Calculated properties

Task: estimate the rev-vdW-DF2 result for CHOH(ads) on CH-precovered Ir(111) with a CH areal density of 7.8 × 10^14 cm⁻² (surface cell area 1.03 nm²).
Answer: shortest bond from adsorbate C to surface Ir 1.90 Å, C-H bond length within the adsorbate 1.10 Å, C-O bond length within the adsorbate 1.32 Å and O-H bond length within the adsorbate 1.01 Å

Q: What does HSE06 ΔSCF on r2SCAN geometries give for a Ga atom (neighbours O at 1.80, 1.86 and 1.88 Å; H at 1.64 Å; nearest metal Zn at 2.98 Å; 1.64 Å from the defect) at an O vacancy holding two H (charge 0; as two H on metals; the missing O was bonded to 2 Ga and 1 Zn; nearest metals Ga at 1.7 Å, Ga at 1.9 Å, Zn at 3.4 Å, In at 3.9 Å and Ga at 4.1 Å) in underdense amorphous InGaZnO4 of density 5.24 g/cm³ (remark: not checked against measurements; a learned potential made the glass)?
A: The core-level Ga 2p binding-energy shift (relative to its element's mean in the defect-free film) is 0.19 eV.

Q: What does r2SCAN give for a Ga atom (bonded to 4 O; to 5 O without the defect; 2.42 Å from the defect) at interstitial H (charge +1; as a hydroxyl; nearest metals Ga at 2.4 Å, In at 2.4 Å, In at 2.7 Å, Zn at 2.8 Å and Zn at 3.0 Å) in amorphous InGaZnO_x (In/Ga/Zn molar ratio 2/1/2) (remark: such values missed their lab check; a learned potential made the glass)?
A: The quadrupole coupling C_Q of ⁷¹Ga is 18.6 MHz and the field-gradient asymmetry η is 0.24.

Q: What does transition-state theory with Eckart tunneling on PW6B95-D3(BJ)//ωB97X-D3(BJ) give for the gas-phase reaction HfI4 + SiH(NH2)3 → HfHI3 + SiI(NH2)3 (second reactant: a molecular model of a hydride on nitride; surface modeled: silicon nitride) (remark: not checked against measurements; in ωB97M-V at 300 °C it's limited by the products' separation, so only an upper bound; another of the model's groups binds in the highest saddle, which may lie too low; overstated, as the saddle lies below the reactants)?
A: The log10 of the rate constant in cm³ molecule⁻¹ s⁻¹ (100 °C, high-pressure limit) is -22.4, the log10 of the rate constant in cm³ molecule⁻¹ s⁻¹ (200 °C, high-pressure limit) is -19.3, the log10 of the rate constant in cm³ molecule⁻¹ s⁻¹ (300 °C, high-pressure limit) is -17.3 and the log10 of the rate constant in cm³ molecule⁻¹ s⁻¹ (400 °C, high-pressure limit) is -16.0.

Task: estimate the r2SCAN+rVV10//rev-vdW-DF2 result for BN* → B* + N* on Si-terminated CoSi2(111) (remark: the same calculation in rev-vdW-DF2 missed its lab check; the saddle has no imaginary mode on a rigid slab).
Answer: activation barrier from the adsorbed reactant 2.12 eV

Task: estimate the rev-vdW-DF2//r2SCAN+rVV10 result for the reaction Pd* + 2 Cl* → Pd vacancy + PdCl2(g) at a top Pd atom (originally bonded to 4 Cl) on α-PdCl2(110) slab (1.55 nm² surface cell) (remark: not checked against measurements; another spin state is close in energy).
Answer: desorption energy of the etch product 4.62 eV

Q: What does B2GP-PLYP-D3(BJ)//ωB97X-D3(BJ) give for gaseous Se(OH) (name: hydroxoselenium) (remark: not checked against measurements)?
A: The vertical ionization energy is 9.20 eV, the adiabatic ionization energy is 9.08 eV, the vertical electron affinity is 1.50 eV, the adiabatic electron affinity is 1.70 eV and the anion vertical detachment energy is 1.81 eV.

Task: estimate the RPBE//r2SCAN+rVV10 result for the reaction SiH4(g) + Cl* → H* + SiH3Cl(g) (exchange with a surface group; the two bonds swap partners) at a surface Si atom on chlorine-covered silicon (001)-2×1 surface with its in-plane lattice parameter changed by −3.0% (2.22 nm² surface cell) (remark: not checked against measurements; includes a rearrangement after desorption).
Answer: desorption energy of the gaseous product -1.30 eV

Task: estimate the PBEsol result for a free-standing (111) slab, 2.2 nm thick, of cubic cobalt metal (space group Fm-3m) ([1-21] transport, 11 ML slab, 300 K) (remark: not checked against measurements).
Answer: ballistic conductance per width (Fermi level shifted by -0.2 eV) 32.6 G₀/nm, ballistic conductance per width (Fermi level shifted by -0.1 eV) 34.5 G₀/nm, ballistic conductance per width (Fermi level shifted by +0.1 eV) 36.9 G₀/nm and ballistic conductance per width (Fermi level shifted by +0.2 eV) 39.2 G₀/nm

Q: What does rev-vdW-DF2//r2SCAN+rVV10 give for the ligand transfer F* + BCl3 → Cl* + BFCl2, which hands Cl to a top Mg atom (originally bonded to 5 F) on (110) surface of MgF2 (1.58 nm² surface cell) (remark: not checked against measurements)?
A: The adsorption energy before reaction (negative if bound) is -0.60 eV.

Q: What does RPBE give for beta-WB (space group Cmcm) (remark: not checked against measurements)?
A: The squared Drude plasma energy (along a) is 41.6 eV², the squared Drude plasma energy (along b) is 50.6 eV² and the squared Drude plasma energy (along c) is 61.5 eV².

Task: estimate the r2SCAN on HSE06 geometries result for a Ru_Hf center in monoclinic hafnium dioxide (space group P2_1/c) (charge 0, spin 1, about C1 symmetry, nucleus: Ru with 6 O at 1.92 to 2.19 Å, part of the defect and with the most spin).
Answer: net spin on the atom (in its Voronoi cell) 1.519 electrons

Q: What does r2SCAN-D4/SMD//B3LYP-D4 give for the aqueous cleavage of the Si-O bond of Si(OH)3-OCH3 (a cluster model of deposited SiO2) by OH⁻ (3 extra explicit H2O, [etchant] = 1 M, associative pathway) (remark: this method missed its lab check)?
A: The Gibbs energy barrier at 25 °C (largest rise from the reactants or any minimum reached first) is 48.1 kJ/mol and the log10 of the Eyring rate per bond in s⁻¹ (25 °C, 1 mol/L of etchant) is 4.4.

Task: estimate the rev-vdW-DF2 result for CH3CHOH adsorbed on F-precovered Mo(110) with 10.7 F atoms per nm² (surface cell area 1.12 nm²) (remark: the layer rearranges into a higher form than its reference, and a lower one may exist; the layer has a lower arrangement that the search missed).
Answer: net Bader charge on the adsorbate -0.30 e, work function change on adsorption -0.58 eV and highest harmonic wavenumber of the adsorbate 3550 cm-1

Q: What does PBEsol ΔSCF on r2SCAN+rVV10 geometries give for a C atom (in C4H10AlO; bonded to 3 H and C; one of 2 alike) of reacted AlMe2(OiPr) (split into C4H10AlO (on Rh) and CH3 (on Rh)) on clean Rh(111) surface (θ = 1.01 nm⁻²) (remark: its lab check passed, but had no case like this; other products may be lower)?
A: The core-level C 1s binding energy (from the Fermi level, calibrated to one measured line) is 284.21 eV.

Q: What does r2SCAN ΔSCF on HSE06 geometries give for a Si atom (bonded to 4 C at 1.80 to 1.92 Å; 1.8 Å from the defect's centre; 1.3 Å into the 4H-SiC from the interface at the C face (000-1) of 4H-SiC) at a C dangling bond (backed by three Si) (charge -1; 0.8 Å into the 4H-SiC from the interface at the C face (000-1) of 4H-SiC) in a stack of SiO2 on 4H-SiC(0001) and (000-1) (model 4) (remark: atoms' shifts narrowly missed their lab check; one small model of the interface; the frozen core made Si's shifts 12% too large in test molecules)?
A: The core-level Si 2p binding-energy shift (relative to the same atom without the defect) is -0.97 eV.

Task: estimate the r2SCAN+rVV10 result for the band of the antisymmetric Hf-N stretch of N bonded to two C and Hf (mixed with the rock of CH3 bonded to C; skeletal bend at N bonded to two C and Hf; 2 modes per cell) at the reacting site after the step Hf(NEtMe)4 → Hf(NEtMe)3* + NEtMe* on bare α-quartz SiO2(0001), closed by siloxane bridges (cell area 1.4 nm²) (remark: the product may have lower forms).
Answer: mean length of the stretching bonds 2.044 Å, Cartesian force constant between the bond's two atoms (along the bond) 17.6 eV/Å² and share of the named motion in the band 29 %

Task: estimate the r2SCAN+rVV10 result for the etch step *RuCl + *Cl → RuCl2(g) (the Ru is an adatom, and takes Cl from the terrace) on Ru(0001) with a terrace Cl coverage of 4.0 nm⁻² (1.01 nm² surface cell) (remark: not checked against measurements; the product is barely a minimum).
Answer: reaction energy (to the adsorbed products, before desorption) 0.50 eV

Q: What does transition-state theory on HSE06-D3(BJ)//r2SCAN+rVV10 give for the reaction O-H* + MoO2Cl2 → O-MoOCl2(OH)* on model native oxide of Mo: a-MoO3, 4.1 OH nm⁻² (supercell area 1.46 nm², p_gas = 10 Pa) (remark: r2SCAN+rVV10 missed its lab check on sticking probabilities; an approximate top, which may be no true saddle; one patch of a glass that a learned potential made; with estimated vibrations)?
A: The log10 of the rate constant of the reaction from the adsorbed state in s⁻¹ (250 °C) is 6.8.

Task: estimate the rev-vdW-DF2 result for CH2CCCHCHC(a) → CHCCCHCHC(a) + H(a) on NiSi(111)-Ni/Si (remark: not checked against measurements).
Answer: reaction energy (each species adsorbed separately) 0.08 eV

Task: estimate the r2SCAN result for a Cd_Al center in sapphire (aluminium oxide) (charge -1, atom: Al with 6 O at 1.90 to 1.93 Å, 2.9 Å from the defect).
Answer: Bader charge of Al (ground state) 2.51 e and change in the Bader charge of Al (from the perfect crystal) 0.00 e

Q: What does ωB97X-D3(BJ) give for gaseous SiFBr2⁻ (singlet, anion of: dibromofluorosilyl radical)?
A: The zero-point energy is 0.119 eV.

Q: What does RPBE give for Cu_3/β-Mo2N(001) (bare surface) (lowest total energy among the structures sampled, no cluster-surface reaction) (remark: the same calculation in r2SCAN+rVV10 missed its lab check; a much lower form may have been missed)?
A: The binding energy per atom against isolated adatoms (positive if bound) is 0.00 eV, the energy per atom relative to the bulk metal is 0.41 eV and the binding energy per atom against free atoms (positive if bound) is 2.63 eV.

Task: estimate the a collision-limit estimate on ωB97M(2)//PBE0-D3(BJ) result for the gas-phase reaction LaCp2(SiH3) → LaCp2 + SiH3 (remark: not checked against measurements).
Answer: log10 of an upper bound on the high-pressure rate constant in s⁻¹ (200 °C) -10.8, log10 of an upper bound on the high-pressure rate constant in s⁻¹ (300 °C) -6.0 and log10 of an upper bound on the high-pressure rate constant in s⁻¹ (400 °C) -2.6

Task: estimate the r2SCAN result for Ba-doped polar orthorhombic Hf0.5Zr0.5O2 (Pca2₁) with Ba on 6.25% of cation sites and charge-compensating vacancies on 3.12% of O sites (coherently strained (001) film, -2% biaxial, disorder represented by one Hf15Zr15Ba2O62 quasirandom cell, single ferroelectric domain, 1-axis long, 3-axis parallel to the fluorite-referenced polarization) (remark: not checked against measurements; functionals disagree widely).
Answer: piezoelectric constant e33 -0.81 C/m²

Task: estimate the r2SCAN+rVV10 result for the RP-type layered perovskite Ca3Sn2O7 (at zero stress) (remark: not checked against measurements).
Answer: energy relative to 2 perovskite CaSnO3 + 1 rock-salt CaO 164.1 meV per formula unit

Q: What does ωB97M-V//PBE0-D3(BJ) give for the gas-phase reaction Ti(OtBu)4 + H2 → TiH(OtBu)3 + tBuOH (remark: not checked against measurements)?
A: The activation enthalpy at 298 K (one step, from separated reactants) is 150.3 kJ/mol, the Gibbs energy of activation at 298 K and 1 bar (one step, from separated reactants) is 189 kJ/mol, the Gibbs energy of activation at 500 K and 1 bar (one step, from separated reactants) is 216 kJ/mol and the Gibbs energy of activation at 700 K and 1 bar (one step, from separated reactants) is 242 kJ/mol.

Task: estimate the DD-r2SCAN result for F_O-V_La in A-type lanthanum(III) oxide (ground-state configuration in each charge state) (remark: not checked against measurements).
Answer: lowest principal value of the elastic dipole (positive if it expands the crystal) (charge -4, Fermi level at the valence band top) 5.8 eV, middle principal value of the elastic dipole (positive if it expands the crystal) (charge -4, Fermi level at the valence band top) 14.8 eV and highest principal value of the elastic dipole (positive if it expands the crystal) (charge -4, Fermi level at the valence band top) 16.0 eV

Q: What does HSE06 give for near-interface V_O, a-Al2O3 on bixbyite In2O3(001) (4.7 Å into the bixbyite In2O3 from interface 1, at a site bonded to 4 In) (remark: one site in one model; this method missed its lab check)?
A: The vertical level above valence band of bixbyite In2O3 (charge +2 to +1) is 2.99 eV, the relaxation energy after the vertical transition (charge +2 to +1) is 0.39 eV, the vertical level above valence band of bixbyite In2O3 (charge +1 to +2) is 1.86 eV, the relaxation energy after the vertical transition (charge +1 to +2) is 0.74 eV and the mass-weighted displacement ΔQ between the charge states (+2/+1) is 3.3 amu^½ Å.

Q: What does transition-state theory on rev-vdW-DF2//r2SCAN+rVV10 (no better than guessing on published processes) give for the initial uptake of MoCl5 after the inhibitor trimethoxy(propyl)silane (100 Pa; a full layer wherever it stays) on clean Pt(111) compared with amorphous SiO2 with an OH density of 4.1 nm⁻² (precursor pressure at the surface 10 Pa) (remark: this method missed its lab check on sticking probabilities; first steps on ideal surfaces, not a film's selectivity; one patch of a glass that a learned potential made; the limits are for a further step that takes 1 s or no time; the slab has a lower form; this approach missed its lab check on selectivity; uptake on Pt(111) is rough; uptake on SiO2 may be too low)?
A: The lower limit of log10 of the uptake rate on Pt(111) over that on SiO2 (550 °C) is 0.3 and the upper limit of log10 of the uptake rate on Pt(111) over that on SiO2 (550 °C) is 2.8.

Q: What does HSE06 give for wurtzite GaN alloyed with Sr and Si at 8.33% and 8.33% of the cation sites, respectively (no applied stress, one SQS realization with cell contents Ga40Sr4Si4N48, uniformly poled (one domain)) (remark: not checked against measurements)?
A: The piezoelectric constant e33 is 0.80 C/m², the piezoelectric constant e31 is -0.30 C/m², the piezoelectric constant e15 is -0.32 C/m² and the piezoelectric constant e31,f of a clamped film is -0.55 C/m².

Q: What does RPBE//r2SCAN+rVV10 give for the reaction Zr* + 4 F* + SiBr4(g) → Zr vacancy + ZrF3Br(g) + SiFBr3(g) at a top Zr atom (originally bonded to already come out onto the surface, 6.4 Å from its site, and has 6 F) on fluorinated m-ZrO2(-111) with 18.0 F/nm² (rebuilt surface structure, A_cell = 1.33 nm²) (remark: r2SCAN+rVV10 missed its lab check on which materials etch; the surface has many rebuilt forms, and lower ones may exist; the surface is metastable, as it has a lower form)?
A: The overall reaction energy per atom removed is 0.67 eV.